formula & functional & interfacial spacing d [Å] \\
\hline
interface between Zn (0001) and SrMoO$_4$ (001) & r2SCAN+rVV10 & 2.62 \\
interface between Sn (100) and zinc blende-structured SiC (110) & r2SCAN+rVV10 & 2.08 \\
Tl(0001) on LaAlO3(10−14) (rhombohedral perovskite structure) & r2SCAN+rVV10 & 2.46 \\
interface between Pd (111) and rock salt-structured TaN (110) & r2SCAN+rVV10 & 1.96 \\
interface between Pd (111) and LaAlO$_3$ (11−20) & r2SCAN+rVV10 & 1.90 \\
interface between In (101) and LiGaO$_2$ (010) & r2SCAN+rVV10 & 2.30 \\
interface between Nb (110) and LiYF$_4$ (101) & r2SCAN+rVV10 & 1.78 \\
interface between Ni (001) and LaInO$_3$ (010) & r2SCAN+rVV10 & 1.59 \\
interface between Al$_3$Sc (111) and MgWO$_4$ (010) & r2SCAN+rVV10 & 1.54 \\
interface between Bi (0001) and O-terminated PdCoO$_2$ (0001) & r2SCAN+rVV10 & 2.04 \\
Co(0001) on LiF(110) (rock salt structure) & r2SCAN+rVV10 & 2.43 \\
interface between Mg (0001) and WO$_3$ (010) & r2SCAN+rVV10 & 0.36 \\
interface between TiAl (101) and polar orthorhombic hafnia-structured HfO$_2$ (100) & r2SCAN+rVV10 & 1.43 \\
Cu(111) on Pt-ended PtCoO2(0001) (delafossite structure) & r2SCAN+rVV10 & 2.19 \\
interface between Cu (001) and LaScO$_3$ (100) & r2SCAN+rVV10 & 1.76 \\
interface between RuAl (110) and β-silicon nitride-structured Si$_3$N$_4$ (10−10) & r2SCAN+rVV10 & 1.87 \\
interface between Ir (001) and Sn-terminated CaSnO$_3$ (010) & r2SCAN+rVV10 & 1.95 \\
TiAl(101) on Pt2Si(101) (ThH2 structure) & r2SCAN+rVV10 & 2.01 \\
interface between Pt (111) and β-silicon nitride-structured Si$_3$N$_4$ (0001) & r2SCAN+rVV10 & 1.66 \\
interface between TiAl (101) and AlF$_3$ (11−20) & r2SCAN+rVV10 & 1.65 \\
interface between Co (0001) and W-terminated WC (0001) & r2SCAN+rVV10 & 2.20 \\
interface between Ti (0001) and Re-terminated ReB$_2$ (0001) & r2SCAN+rVV10 & 2.25 \\
interface between Ag (111) and Zr-terminated SrZrO$_3$ (010) & r2SCAN+rVV10 & 2.44 \\
interface between Al (111) and MoO$_2$ (010) & r2SCAN+rVV10 & 1.27 \\
Cu(001) on BaSO4(001) (baryte structure) & r2SCAN+rVV10 & 2.13 \\
interface between TiN (001) and Li$_2$O (111) & r2SCAN+rVV10 & 2.10 \\
Au(111) on CaMoO4(001) (scheelite structure) & r2SCAN+rVV10 & 2.59 \\
interface between Ce (111) and diamond-structured C (111) & r2SCAN+rVV10 & 2.16 \\
interface between Al (111) and Ta$_2$C (01−12) & r2SCAN+rVV10 & 1.89 \\
interface between Cu (001) and LaPO$_4$ (010) & r2SCAN+rVV10 & 1.83 \\
interface between Cu (001) and WO$_3$ (001) & r2SCAN+rVV10 & 1.55 \\
interface between RuAl (110) and Al-terminated Ti$_2$AlN (0001) & r2SCAN+rVV10 & 2.10 \\